DFT results

| Formula | Space group | Theory | Remark | Calculated band gap [eV] |
|---|---|---|---|---|
| orthorhombic Cu1 S3 Sr1 Tb1 | Cmcm, No. 63 | hybrid DFT (HSE06) | 4f levels left out | 2.20 |